When an Y–La defect pair (Y(Al)–La(Al)) in alpha-alumina (space group R-3c) (charge -1, spin 1/2, about C1 symmetry, nucleus: Al with 6 O at 1.80 to 1.99 Å, 4.72 Å from the atom with the most spin) is calculated with r²SCAN on HSE06 geometries (remark: the isotropic part lacks core polarization), the isotropic ²⁷Al HFCC is 51.0 MHz and the axial part b of the aluminum-27 hyperfine interaction (A∥ = A_iso + 2b) is 1.51 MHz. We ran r²SCAN with half a core hole on an O atom (neighbours Ga at 1.81 Å (which has 4 O), Zn at 2.00 Å (4 O), In at 2.08 Å (5 O); 2.46 Å from the defect) at an O vacancy (charge +2; the missing O was bonded to 1 In, 1 Ga and 1 Zn; nearest metals In at 2.2 Å, Ga at 2.5 Å, Zn at 2.7 Å, Zn at 2.7 Å and In at 3.5 Å) in amorphous phase of In-Ga-Zn-O with 3:2:1 cation stoichiometry (broadening of 1 eV, energy axis shifted so the ZnO peak matches experiment) (remark: such values missed their lab check; a learned potential made the glass) and found that its X-ray absorption onset E_onset at the O K edge (0.25 Mb criterion) is 531.46 eV, its O K-edge XAS intensity-weighted average energy (IWAE, 528–548 eV) is 538.80 eV, its O K-edge XAS peak position (1st of 3 peaks) is 534.6 eV, its energy position of oxygen K-edge XANES peak 2 of 3 is 536.5 eV and its E_peak (O K-edge absorption, peak 3 of 3) is 538.2 eV. We ran r²SCAN+rVV10 on Sb/Nb(110), single adatom at a close-packed step (remark: not checked against measurements; the slab's magnetism may be an artefact) and found that its E_ads at the step foot (vs. free atom, negative = bound) is -5.495 eV. We ran r²SCAN+rVV10 on the band of the antisymmetric N-C stretch of CH3 bonded to N (3 modes per cell) at the reacting site after the step N-H* + Hf(NMe2)4 → N-Hf(NMe2)3* + HNMe2 on β-Si3N4(10-10) with 4.5 NH2/nm² and 4.5 NH/nm² (1.3 nm² surface cell) (remark: such values missed their lab check in r2SCAN+rVV10; the product may have lower forms) and found that its ω_harm (intensity-weighted mean) is 1175 cm-1 and its harmonic vibrational frequency upon H-to-D isotopic substitution is 1170 cm-1. When polar orthorhombic ZrO2 (space group 29) with cation-site Ba at 6.25% and compensating O vacancies on 3.12% of the O sublattice (epitaxial constraint: polar phase (111), biaxial strain +2%, orientation of lowest energy for this phase, 1 SQS, Zr30Ba2O62) is calculated with HSE06 on r²SCAN+rVV10 geometries (remark: not checked against measurements; the best-oriented polar phase is strongly distorted), the computed energy gap (counting any defect levels) is 5.21 eV. When interstitially incorporated Be in amorphous Ti42Si8N50 (inserted into the largest voids, then relaxed, average over sites) is calculated with RPBE on r²SCAN geometries (remark: not checked against measurements; a learned potential made the glass), the E_sol vs. bulk Be is -0.44 eV. We ran GGA-PBEsol on the band of the Si-O stretch of OH bonded to Si (mixed with the bend of OH bonded to Si; motion of the slab's own bonds; the higher in wavenumber of 2 such; one mode per cell) at the reacting site after the step O-H* + O-SiMe2(NMe2)* → (O)2SiMe2* + HNMe2 (earlier: SiMe2(NMe2)2 binds at O-H and loses NMe2 as HNMe2) on a-SiO2 (4.1 OH/nm²) (1.5 nm² surface cell) (remark: one small patch, and a learned potential made the glass; the product may have lower forms) and found that its average bond length for the stretching mode is 1.609 Å. We ran HSE on substitutional Cl in silicon (Si) (charge 0, spin 1/2, about C1 symmetry, nucleus: Si with 3 Si at 2.31 to 2.32 Å, with the most spin) (remark: may be spin-contaminated) and found that its net unpaired spin inside the atomic Voronoi polyhedron is 0.508 electrons, its integrated s spin density inside the atomic PAW sphere is 0.028 electrons, its atomic p spin population ρp (PAW sphere) is 0.181 electrons and its d-orbital spin population in the atom's PAW sphere is -0.002 electrons. When the reaction Si-O + HF → Si-F + H-O of one molecule with one Si-O bond in vitreous Na2Si2O5 (at one 1.58 Å bond picked for a low product, with the attacked Si bonded to 4 O, and the leaving O to 1 Si and 3 Na at angles of 98°, 104° and 114° to the bond) is calculated with PBE0-D3(BJ) on r²SCAN+rVV10 geometries (remark: a learned potential made the glass; the molecule splits at another bond first; the attacked bond doesn't fully break), the computed Γ-point band gap of the product supercell is 6.10 eV. When Pt segregant at the Σ11 (113)[1-10] STGB in fcc Rh (1 solute atom per 0.84 nm²) is calculated with RPBE (remark: the same calculation in r2SCAN missed its lab check), the lowest segregation energy, referenced to a substitutional site in bulk Rh (negative values favour segregation) is -0.10 eV. When the gas-phase protolysis Ti(CH3)2Cp2 + N2H4 → Ti(NH2NH)(CH3)Cp2 + CH4 is calculated with PBE0-D3(BJ)//ωB97X-D3(BJ) (remark: the same calculation in ωB97M-V missed its lab check on transition metals' reaction enthalpies), the heat of reaction ΔH at 298 K is -106.0 kJ mol⁻¹. When a Li–N defect pair (Li(i)–N(O)) in zinc oxide (ZnO) (charge +1, spin 1/2, about Cs symmetry, nucleus: O with 4 Zn at 1.94 to 2.01 Å, 3.24 Å from the atom with the most spin, mean of 2 alike) is calculated with r²SCAN on HSE06 geometries, the ¹⁷O quadrupole coupling constant is -0.69 MHz and the net unpaired spin inside the atomic Voronoi polyhedron is 0.036 electrons. When aqueous-phase Ta–N bond scission by F⁻ in the model cluster TaO(OH)2-NHTaO(OH)2 for the oxidised surface of tantalum nitride (3 additional explicit waters, etchant concentration 1 mol/L, via initial coordination of the entering group to the metal) is calculated with ωB97M-V/SMD//B3LYP-D4 (remark: this method missed its lab check; the change with temperature is unreliable; the metal has fewer neighbors than in many solids, so may react far more easily than its film; the metal may hold too few waters; ωB97M-V's barriers on metals are below measured ones; forms with a further bridge, which can be much lower, were left out), the Gibbs energy of activation at 80 °C taken as the largest increase from the reactants or any preceding minimum is 40.9 kJ mol⁻¹ and the log₁₀(k_TST/s⁻¹) per bond (80 °C, [etchant] = 1 M) is 6.8. We ran rev-vdW-DF2 on solid Tl(diglyme)(hfac) (crystalline molecular solid, Pnma symmetry, primitive-cell Z = 4) (remark: this method missed its lab check on differences between like compounds) and found that its Δ_subE_ZPE is -2.2 kJ mol⁻¹. When a Li–Ba defect pair (Li(i)–Ba(Hf)) in monoclinic hafnium oxide (space group P2_1/c) (charge 0, spin 1/2, about C1 symmetry, nucleus: O with 3 Hf at 2.04 to 2.12 Å, 2.63 Å from the atom with the most spin) is calculated with HSE (remark: this charge is never the stable one), the atomic p spin population ρp (PAW sphere) is 0.022 electrons. We ran HSE on Cu substituting for Ga in gallium phosphide (GaP) (charge -1, spin 1/2, about C1 symmetry, nucleus: Ga with 4 P at 2.34 to 2.37 Å, 3.87 Å from the atom with the most spin) and found that its net unpaired spin inside the atomic Voronoi polyhedron is 0.000 electrons, its integrated s spin density inside the atomic PAW sphere is -0.002 electrons, its atomic p spin population ρp (PAW sphere) is -0.005 electrons and its d-orbital spin population in the atom's PAW sphere is 0.005 electrons.